Simulation summary

crystal; symmetry; case; theory; remark; result
SnPbSi; C2/m; cell parameters taken from SnGeSi; GGA-PBEsol; -; "average distance from each atom to its closest neighbor 2.761 Å; average of the 4 shortest interatomic distances from the Pb site 3.081 Å"
La2ScLuO6; P4/mmm; cell parameters taken from La2ScGaO6; GGA-PBE; -; "average distance from each atom to its closest neighbor 2.143 Å; average of the 6 shortest interatomic distances from the Lu site 2.016 Å"
MoNbSe4; Cmmm; cell parameters taken from MoVSe4; GGA-PBE; -; "average distance from each atom to its closest neighbor 2.474 Å; average of the 6 shortest interatomic distances from the Nb site 2.518 Å"
HfZrVN3; P3m1; under biaxial strain of -2.4% in the (0001) plane, other dimensions fixed; r²SCAN; doubtful; "average distance from each atom to its closest neighbor 2.145 Å; shortest Zr–X distance (X in the first shell) 2.211 Å; distance from Zr to its farthest first-shell neighbor 2.265 Å"
AuSbS2; C2/c; on the lattice of AgSbS2; GGA-PBE; -; "average distance from each atom to its closest neighbor 2.410 Å; average distance from the Au site to the atoms in its nearest-neighbour shell 2.603 Å"
K2NiF4-type Ba2PbO4; -; sheared by +5.4% between the [001] and [110] axes; GGA-PBE; -; average distance from each atom to its closest neighbor 2.290 Å
RbF; Fm-3m; cell parameters taken from CsF; GGA-PBE; -; "average distance from each atom to its closest neighbor 3.058 Å; average of the 6 shortest interatomic distances from the Rb site 3.058 Å"
Zr2SSe2Te; P3m1; on the lattice of Mo2SSe2Te; PBE+D3(BJ); -; "average distance from each atom to its closest neighbor 2.624 Å; average of the 6 shortest interatomic distances from the Zr site 2.667 Å"
B2 CoAl; Pm-3m; uniaxial ε_[111] = +2%, ε_⊥ = 0; GGA-PBE; -; "average distance from each atom to its closest neighbor 2.475 Å; shortest Al–X distance (X in the first shell) 2.475 Å; distance from Al to its farthest first-shell neighbor 2.519 Å"
TaNb2N3; P-6m2; under biaxial strain of +3% in the (0001) plane, other dimensions fixed; r²SCAN; -; "average distance from each atom to its closest neighbor 2.265 Å; shortest N–X distance (X in the first shell) 2.262 Å; distance from N to its farthest first-shell neighbor 2.278 Å"
YGaAl2N4; P-42m; cell parameters taken from ScGaAl2N4; GGA-PBEsol; -; "average distance from each atom to its closest neighbor 1.928 Å; average of the 4 shortest interatomic distances from the Y site 2.134 Å"
LiNbO3; P21/c; uniaxial ε_[100] = -2.25%, ε_⊥ = 0; GGA-PBEsol; -; "average distance from each atom to its closest neighbor 1.894 Å; shortest Li–X distance (X in the first shell) 1.877 Å; distance from Li to its farthest first-shell neighbor 2.233 Å"
monoclinic InGaO3; C2/m; -1.5% uniaxial strain along [010], other dimensions held; GGA-PBEsol; -; "average distance from each atom to its closest neighbor 1.896 Å; shortest Ga–X distance (X in the first shell) 1.825 Å; distance from Ga to its farthest first-shell neighbor 1.867 Å"
NiSe; -; two-dimensional (2D) nanosheet, in-plane ε_xx = ε_yy = +1%; GGA-PBE; -; "average distance from each atom to its closest neighbor 2.342 Å; z_max − z_min of the atomic positions 2.541 Å; shortest Ni–X distance (X in the first shell) 2.342 Å; distance from Ni to its farthest first-shell neighbor 2.342 Å"
WS2; -; two-dimensional (2D) nanosheet, in-plane ε_xx = ε_yy = +2%; GGA-PBE; -; "average distance from each atom to its closest neighbor 2.434 Å; z_max − z_min of the atomic positions 3.444 Å; shortest W–X distance (X in the first shell) 2.410 Å; distance from W to its farthest first-shell neighbor 2.824 Å"
Cu3PS4; Pmn21; sheared by +4.5% between the [100] and [001] axes; GGA-PBEsol; -; "average distance from each atom to its closest neighbor 2.152 Å; shortest Cu–X distance (X in the first shell) 2.241 Å; distance from Cu to its farthest first-shell neighbor 2.298 Å"